Compound, Space group, Case, Theory, Remark, Result
"α-phase Ga2O3 (R-3c) where Ti occupies 1.56% of the Ga sites, dopant density 6.5 × 10²⁰ cm⁻³", -, "periodic array of neutral dopants, at the undoped r2SCAN lattice, site symmetry 1, no spin-orbit coupling", r2SCAN, "not checked against measurements; another form is close in energy, and other methods may prefer it; dopant states pin the Fermi level, so the carrier count is an estimate", "dopant scattering potential for electrons (rms matrix element times cell volume, between states 0.59 Å⁻¹ apart and 1.04 eV from the band edge) 42 eV Å³"
(100) surface of Si0.5Ge0.5 in the 2×1 reconstruction with one H at each end of every dimer, -, "etch step (*Ge)2(*SiH)Ge• + FNO(g) → (*Ge)2(*SiH)GeF + NO(g) (the dangling bond taking F from FNO), 1.22 nm² cell", RPBE//r2SCAN+rVV10, not checked against measurements; one random arrangement of the alloy, "reaction energy (from the separated reactants to the adsorbed products, before desorption) -1.43 eV"
"O_i defect in amorphous In-Ga-Zn oxide, cation ratio In:Ga:Zn = 1:3:2", -, "at a site where it rests at charge 0 as a peroxide ion, with O bonded to Ga at 1.94 Å, Ga at 2.12 Å, and O bonded to Zn at 2.02 Å, Ga at 2.16 Å, Zn at 2.19 Å, Fermi level at the conduction band minimum, against ½O2", HSE06 (relaxed in HSE06), "a learned potential made the glass; not checked against measurements, and a related check on crystals missed; one site in one model", formation energy (charge 0) 0.96 eV; formation energy (charge -2) -2.51 eV
splitting of surface-bound MoBr4 into adsorbed MoBr3 and one bromine adatom on the silicon-terminated (112) face of tetragonal MoSi2 precovered with 7.3 hydrogen atoms per square nanometer, -, 1.24 nm² cell, harmonic transition-state theory on optB88-vdW//rev-vdW-DF2, "the same calculation in rev-vdW-DF2 missed its lab check on clean surfaces' barriers; the surface itself rearranges; the layer rearranges into a higher form than its reference, and a lower one may exist; may be too fast, as any rise to the separated fragments isn't counted", "log10 of the forward rate constant in s⁻¹ (200 °C) 11.8; log10 of the forward rate constant in s⁻¹ (300 °C) 11.9; log10 of the forward rate constant in s⁻¹ (400 °C) 12.0; log10 of the reaction probability per collision from the gas (300 °C, if the layer doesn't block it) 0.0"
hydroxylated (101) face of α-cristobalite SiO2 with 4.9 OH nm⁻² present as single silanols, -, "band of the O-H stretch of weakly hydrogen-bonded OH bonded to Si and Y (one mode per cell) at the reacting site after the step Y-O-H* + HfCl4 → Y-O-HfCl3* + HCl (earlier: YCp3 binds at O-H and loses Cp as CpH, then H2O replaces the grafted group's Cp with OH, releasing CpH (twice)), 1.6 nm² cell", PBEsol, "such values missed their lab check in r2SCAN+rVV10; another conformer than in r2SCAN+rVV10; one OH had gained or lost an atom beforehand, which the equation doesn't show; the product may have lower forms", harmonic wavenumber 3338 cm-1
amorphous oxide with a metal composition of In:Ga:Zn = 3:2:1, -, "H atom (neighbours Zn at 1.85 Å (which has 3 O), In at 1.90 Å (4 O); nearest O at 2.71 and 2.71 Å) at an O vacancy holding one H (charge +1; as H on metal; the missing O was bonded to 1 In, 1 Ga and 2 Zn; nearest metals In at 2.0 Å, Zn at 2.1 Å, Zn at 2.3 Å, Ga at 2.5 Å and In at 3.6 Å)", HSE06 on r2SCAN geometries, "such values missed their lab check, which had only other elements; a learned potential made the glass; includes a lasting rearrangement of the glass", quadrupole coupling C_Q of ²H 0.044 MHz; field-gradient asymmetry η 0.23
monoclinic P21/c Hf0.5Zr0.5O2 (001) sandwiched between Ta-terminated TaN(111) electrodes under short-circuit conditions, -, "8 cation planes thick, ordered alloy, clamped to the polar phase's lattice, twofold axis a along the polar phase's long axis, rock-salt TaN strained to fit the film, abrupt single-domain model", TASK on r2SCAN+rVV10 geometries, the same calculation in HSE06 missed its lab check, electron barrier (mean of both interfaces) 0.71 eV; hole barrier (mean of both interfaces) 4.43 eV
protolysis reaction Al(CH3)2Cl(g) + HN(CH3)2(g) → Al(N(CH3)2)(CH3)Cl(g) + CH4(g), -, -, ωB97X-D3(BJ), -, reaction entropy at 298 K and 1 bar -38.4 J/(mol K); zero-point contribution to the reaction enthalpy -0.9 kJ/mol
2H-MoSe2 (P63/mmc) with P on 1% of the Se sites (3.2×10²⁰ cm⁻³), -, "bulk layered crystal, periodic array of neutral dopants, at the undoped r2SCAN+rVV10 lattice, no spin-orbit coupling", r2SCAN on r2SCAN+rVV10 geometries, the same calculation in HSE06 missed its lab check, calculated change in the band gap (undoped host with as many holes in jellium) 0.004 eV; optical effective mass (undoped host with as many holes in jellium) 0.963 m_e; unscreened plasma energy (undoped host with as many holes in jellium) 0.680 eV
unfunctionalized RuO2(110), -, "ordered monolayer of the phosphonic acid C8H19O3P (R-PO(OH)2 → RPO3H* + H*, R = octyl, H* on a surface anion), 2.55 molecules per nm², 1 per cell", r2SCAN+rVV10 on rev-vdW-DF2 geometries, not checked against measurements; r2SCAN+rVV10's magnetism here may be an artefact, work function of the uncoated surface 5.61 eV
rhombohedral TiZrPb2O6, R3m, "substitutional Fe on the Pb site (Fe_Pb), on the 3a site with 9 O neighbours at a mean 2.77 Å, with the pure elements as reservoirs", HSE06, a lower state may be missing; a hybrid suits this metal reservoir poorly; not checked against measurements, formation energy with Fermi level at valence band top (charge -1) 3.00 eV
alpha-Al2O3, R-3c, "substitutional Ta on the Al site (Ta_Al), charge -3, spin 1/2, about C1 symmetry, nucleus: Ta with 6 O at 2.10 to 2.24 Å, part of the defect and with the most spin", DD-PBE0 on HSE06 geometries, this charge is never the stable one, net spin on the atom (in its Voronoi cell) 0.660 electrons
(100)-oriented HfF4 surface, -, "ligand transfer F* + In(CH3)3 → CH3* + InF(CH3)2, which hands CH3 to a top Hf atom (originally bonded to 6 F), 1.52 nm² cell", RPBE//r2SCAN+rVV10, r2SCAN+rVV10 missed its lab check on barriers; a more strongly bound state lies off this path, "overall barrier (largest rise from any state to a later one, desorption included) 1.05 eV"
monoclinic Ga2O3, -, "complex of substitutional Ca on the Ga site and substitutional Si on the Ga site (Ca_Ga–Si_Ga), charge 0, on the Ga site with 6 O at 1.94 to 2.07 Å and the Ga site with 4 O at 1.84 to 1.87 Å, atom: Si with 4 O at 1.61 to 1.66 Å, part of the defect", r2SCAN ΔSCF, such values missed their lab check; the frozen core may make Si's shifts 10 to 20% too large, core-level Si 2p binding-energy shift (relative to Si on Ga's site at charge +1) -0.43 eV; initial-state part of the Si 2p shift (relative to Si on Ga's site at charge +1) -0.45 eV; final-state (screening) part of the Si 2p shift (relative to Si on Ga's site at charge +1) 0.02 eV
rutile TiO2, -, "substitutional Mn on the Ti site (Mn_Ti), net spin 4 μB at charge -1 and 5 μB at charge -2", r2SCAN, "the carrier changes its orbital on the way; depends on the cell's size; the host also self-traps holes; from an extrapolated curve; such barriers missed their lab check, and real ones can be far lower", classical capture barrier from the configuration-coordinate curves (hole capture at charge -2) 0.25 eV; Marcus capture barrier (hole capture at charge -2) 0.29 eV
Si2N2O, Cmc21, "Co on Si's site, charge +1, spin 3, about C1 symmetry, nucleus: Si with 1 O at 1.61 Å and 3 N at 1.71 to 1.76 Å, 3.22 Å from the atom with the most spin, mean of 2 alike", DD-PBE0 on HSE06 geometries, the isotropic part lacks core polarization, isotropic ²⁹Si hyperfine coupling a 4.25 MHz; axial ²⁹Si hyperfine coupling b (A∥ = a + 2b) -0.32 MHz
atomic O on the stepped (211) facet of Ir, -, "the most weakly bound atom of an adsorbed layer of 5.5 O atoms/nm² (4 per cell), with the others left on the surface, most stable site", rev-vdW-DF2, -, height of O above the clean surface's top atoms 1.50 Å; distance from O to the nearest Ir 1.94 Å; distance from O to the nearest other O of the layer 2.73 Å; Bader charge of O -0.64 e
amorphous In-Zn oxide (In:Zn = 2:1), -, "O atom (neighbours Zn at 1.97 Å (which has 4 O), In at 2.05 Å (6 O), In at 2.15 Å (5 O), Zn at 2.30 Å (5 O)), defect-free, quenched sample 1, 1 eV broadening, energy scale calibrated to ZnO's measured peak", LAK with a full core hole on r2SCAN geometries, not checked against measurements; a learned potential made the glass, peak cross-section of the O K-edge absorption (1st of 3 peaks) 0.89 Mb; peak cross-section of the O K-edge absorption (2nd of 3 peaks) 0.74 Mb; peak cross-section of the O K-edge absorption (3rd of 3 peaks) 0.79 Mb
clean Co(0001), -, "C atom (bonded to H, 2 C and Pt, and to Co of the surface; one of 2 alike) of intact adsorbed Pt(MeCp)Me3, coverage 1.19 per nm²", r2SCAN ΔSCF on r2SCAN+rVV10 geometries, "not checked against measurements; at best metastable, as a reacted form is lower", "core-level C 1s binding-energy shift (relative to C bonded to H, 2 C and Pt in gaseous Pt(MeCp)Me3, a mean over 2 such atoms, after adding the adsorbate-free surface's work function) -0.59 eV; initial-state part of the C 1s shift (relative to C bonded to H, 2 C and Pt in gaseous Pt(MeCp)Me3, a mean over 2 such atoms, after adding the adsorbate-free surface's work function) 1.68 eV; final-state (screening) part of the C 1s shift (relative to C bonded to H, 2 C and Pt in gaseous Pt(MeCp)Me3, a mean over 2 such atoms, after adding the adsorbate-free surface's work function) -2.27 eV"
"wurtzite AlN co-doped with 25% Mg and 25% Hf on the cation sublattice, with the dopants restricted to every other basal plane", -, "stress-free, Al24Mg12Hf12N48 cell, uniform polarization reversal through the layered hexagonal structure", r2SCAN+rVV10, not checked against measurements, "switching barrier 48.4 meV per formula unit; energy of the reversed state relative to the start, with the dopants left in place 0.0 meV per formula unit; spontaneous polarization (half the charge switched along c) 112.6 μC/cm²"
[La(C6H4O2)(OH)(H2O)4] in water, -, "pentagonal bipyramidal, singlet, ligand bound by 2 phenolic O; ligand, in any protonation state: catecholate", ωB97M-V/SMD//B3LYP-D4 with 12 explicit outer waters, -, total intrinsic atomic orbital charge on the outer waters -0.20 e
wurtzite GaN with Ca on 16.7% of the cation sites and Zr on 16.7% of the cation sites, -, "(0001) film at +2% biaxial strain, one quasi-random Ga32Ca8Zr8N48 cell", r2SCAN+rVV10, -, effective coordination number of Ga 3.9; mean bond length of Ga 1.977 Å; effective coordination number of Ca 4.1; mean bond length of Ca 2.313 Å; effective coordination number of Zr 4.0; mean bond length of Zr 2.082 Å
"indium gallium oxide (amorphous, 2 In per 1 Ga)", -, "O atom (of a hydroxyl; neighbours Ga at 2.04 Å (which has 6 O), In at 2.32 Å (5 O), In at 2.39 Å (6 O); H at 0.971 Å; 0.97 Å from the defect) at interstitial H (charge +1; as a hydroxyl; nearest metals Ga at 2.4 Å, In at 2.6 Å, Ga at 2.9 Å, In at 2.9 Å and In at 3.1 Å), 1 eV broadening, energy scale calibrated to ZnO's measured peak", r2SCAN with a full core hole, such values missed their lab check; a learned potential made the glass, onset of the O K-edge absorption (where the cross-section reaches 0.25 Mb) 533.45 eV; centroid of the O K-edge absorption (over 528 to 548 eV) 539.30 eV; peak energy of the O K-edge absorption (1st of 2 peaks) 535.2 eV; peak energy of the O K-edge absorption (2nd of 2 peaks) 539.7 eV
reaction Ru(Me-amd)2(CO)2* → Ru(Me-amd)(CO)2* + Me-amd* on Ru(0001) precovered with 5.7 NH per nm², -, "1.59 nm² cell, Me-amd: N,N'-dimethylacetamidinate", harmonic transition-state theory on optB88-vdW//rev-vdW-DF2, "the same calculation in rev-vdW-DF2 missed its lab check on clean surfaces' barriers; may be too fast, as any rise to the separated fragments isn't counted", "log10 of the forward rate constant in s⁻¹ (200 °C) 6.5; log10 of the forward rate constant in s⁻¹ (300 °C) 7.7; log10 of the forward rate constant in s⁻¹ (400 °C) 8.5; log10 of the reaction probability per collision from the gas (300 °C, if the layer doesn't block it) 0.0"